Q: What does vdW-DF-cx give for Ir₆Cu₃MgZn₂ (space group Cmm2) (remark: doubtful: it includes the strain energy of another functional's geometry)?
A: The Ir₂CuZn–Ir₂CuMg mixing energy (P4mm endmembers as reference) is -6.909 meV atom⁻¹.